Simulation summary

Q: What does HISS give for MoW3Ge4Si4 (P4mm)?
A: The D(E) averaged from about 0.4 eV below to about 0.4 eV above EF is 0.091 states/eV per atom.

Q: What does r²SCAN+D3(BJ) give for Bi_Ga in hexagonal GaTe (P63/mmc) (1 in 16)?
A: The D(E) averaged from about 0.4 eV below to about 0.4 eV above EF is 0.033 states/eV per atom.

Task: estimate the r²SCAN-L result for Ti4MgS8 (R-3m).
Answer: D(E) averaged from about 0.4 eV below to about 0.4 eV above EF 0.533 states/eV per atom

Q: What does r²SCAN+SOC give for Hf_Zr in Zr2S (P63/mmc) (1 in 16)?
A: The D(E) averaged from about 0.4 eV below to about 0.4 eV above EF is 0.471 states/eV per atom.

Q: What does PBEsol+SOC give for Ti substituting for Pu in PuCl3 (P63/m) (1 in 6) (remark: doubtful)?
A: The D(E) averaged from about 0.4 eV below to about 0.4 eV above EF is 1.310 states/eV per atom.

Q: What does r²SCAN+rVV10 give for In2CuCo (P4/mmm)?
A: The D(E) averaged from about 0.4 eV below to about 0.4 eV above EF is 0.373 states/eV per atom and the largest local magnetic moment (spin contribution) is 1.124 μ_B.

Task: estimate the r²SCAN result for Y_Zr in C15 Cr2Zr (1 in 8) (remark: doubtful: the average over energy may be far from the value at the Fermi level itself, and can even change the other way).
Answer: D(E) averaged from about 0.4 eV below to about 0.4 eV above EF 0.892 states/eV per atom

Task: estimate the r²SCAN result for InCu8Mg3 (Cm).
Answer: D(E) averaged from about 0.4 eV below to about 0.4 eV above EF 0.382 states/eV per atom